Calculated properties

compound, space group, system, functional, remark, result
defect chalcopyrite HgAl₂S₄, -, "Si_Al defect (site 1 of 2), 1 in 10", r2SCAN+D3(BJ)-ATM, -, substitution energy 2.7 eV
PdSe₆Br₂, P1̄, "S_Br defect, 1 in 6", r2SCAN+D3(BJ)-ATM, -, total magnetic moment per cell 1 μB; largest atomic spin magnetic moment 0.283 μB
ordered Mg₀.₅Cd₀.₅S₀.₅Se₀.₅, P3m1, "In_Mg defect (next to 4 Se), 1 in 8", HSE06, -, computed max. energy gap near EF 2.149 eV; computed energy separation between the highest filled and lowest empty states 0.000 eV
Al₃B₂P₃As₂, R3m, -, HSE06, -, computed max. energy gap near EF 1.183 eV; computed energy separation between the highest filled and lowest empty states 1.183 eV
Nb₆WPd, I4/mmm, -, MACE-MPA-0 (machine-learned potential), -, average volume per atom 18 Å3/atom
(112̄0) ordered Mg₀.₂Cd₀.₆Zn₀.₂Te surface, R3m, 4.5 Å film, PBEsol, -, E_surf 0.2 J/m²
Sn6Te2Se3, C2, -, PET-OMAD-S (machine-learned potential), doubtful: the cell and its end members may not have kept one structure, "energy of mixing ΔE_mix (reference states: Sn₆Se₅ and Sn₆Te₅, both in space group C2/m) -1.368 meV atom⁻¹"
LaScAgGa, -, "(110) slab, about 13 Å thick", r2SCAN, -, "near-Fermi-level density of states (DOS, window half-width ≈ 0.2 eV) 0.765 states/eV per atom"
NaRuBi₂O₆, P2₁/c, -, PBEsol, not the ground state, formation energy from the elements -1.3 eV/atom
Ti₂TaAl₉, P1̄, "Zn_Al defect (site 3 of 4), 1 in 18", r2SCAN, -, "near-Fermi-level density of states (DOS, window half-width ≈ 0.4 eV) 0.367 states/eV per atom"
LaFeGe2, P21/m, -, HSE06, -, computed band gap 0.0 eV
Hf4S5Te3, Pm, "neutral S vacancy (site 1 of 5), 24-atom cell, from the pure elements", r2SCAN+D3(BJ), -, defect formation energy 4.6 eV